DFT results

NiO2 in I4/m, (110) surface, 20.0 Å film by DFT-LDA -> work function 7.92 eV
CaHfIrZn (1 1 0) in #216, 7.0 Å thick film by DFT (PBEsol) -> average nearest-neighbor distance ⟨dNN⟩ 2.728 Å, film thickness (nucleus to nucleus) 6.816 Å, shortest interatomic distance 2.572 Å
MoSeTe in #164 by PBE+D3(BJ) -> lattice constant a 3.386 Å, c 13.22 Å
ordered Ga0.75Al0.25As in #6 by PET-OMAD-S (machine-learned potential) -> mean atomic volume 22.8 Å³/atom
ordered WS1.5Se0.5 in #11, 2D sheet, thickness of 2 layers by optB86b-vdW -> electron affinity χ 4.29 eV
In6P5As in #146 by DFT (PBE) -> lattice constant a 7.330 Å, c 20.84 Å, crystallographic density Dx 4.719 g/cm^3, average nearest-neighbor distance ⟨dNN⟩ 2.586 Å, average nearest-neighbor distance around In (CN = 4) 2.596 Å
GeSiC2 in P3m1, neutral C-on-Si antisite (site 2 of 2), 32-atom cell, from the pure elements by DFT (PBEsol) -> ΔEf 4.28 eV
SnGeCSi2 in #8 by MACE-MPA-0 (machine-learned potential) -> formation energy 0.30 eV atom⁻¹
Mo3Al (0 1 0) in #71, 4.4 Å thick film by DFT (PBEsol) -> average nearest-neighbor distance ⟨dNN⟩ 2.586 Å, film thickness (nucleus to nucleus) 2.325 Å, shortest interatomic distance 2.501 Å
Pb3C2Ge in #156 by DFT (PBE) -> near-Fermi-level density of states (DOS, window half-width ≈ 0.2 eV) 0.262 states/eV per atom
SiC4 in #160, point defect V_C[0] (site 1 of 8), supercell size: 40 atoms, chemical potential limit: Si-rich by DFT (PBE) (remark: doubtful) -> ΔEf 4.06 eV
ScNbSi4 (0 1 0) in #38, 3.6 Å thick film by DFT (PBE) -> near-Fermi-level density of states (DOS, window half-width ≈ 0.2 eV) 0.545 states/eV per atom
AuAlSn2 (11-20) in #164, 6.8 Å thick film by DFT (PBEsol) -> near-Fermi-level density of states (DOS, window half-width ≈ 0.2 eV) 0.478 states/eV per atom
ordered In0.625Ga0.125Al0.25P0.75As0.25 in #8 by DFT-LDA -> directionally averaged hole effective mass (harmonic mean) 0.161 m_e, formation energy referenced to the R3m phases of Ga3AlP3As and In3AlP3As 8.399 meV/atom
Hf2TiSnS8 in #8, 2D sheet, thickness of 2 layers by PET-OMat-S+D3(BJ) (machine-learned potential) -> energy of cleavage 0.41 J m⁻²
calcium magnesium silicide (0 1 0) in #62, 4.4 Å thick film by r2SCAN meta-GGA (remark: doubtful: it includes the strain energy of another functional's geometry) -> specific surface energy 0.98 J m⁻²